When the rhombohedral TeO3(0001)/rhombohedral ZnGeO3(0001) interface is calculated with r2SCAN+rVV10, the W_sep is 1.89 J m-2, the shortest interatomic distance across the interface is 1.85 Å and the interface dipole (ID) is 0.967 eV.

We ran r2SCAN+rVV10 on P63/mmc Ti(0001) on 6H SiC(10-10) (remark: this method failed a lab check: work of separation) and found that its W_sep is 5.22 J m-2.